Computed values

MACE-MPA-0 (machine-learned potential) run on CaYPd6Au4 (#71) finished: Voigt–Reuss–Hill shear modulus = 42.94 GPa, E_VRH = 114.1 GPa, highest Γ-point phonon frequency of the simulation cell = 229.6 1/cm, Voigt-Reuss-Hill Poisson ratio ν_VRH = 0.329, longitudinal sound speed in the polycrystalline material = 3.887 km s⁻¹, polycrystalline transverse sound velocity = 1.965 km s⁻¹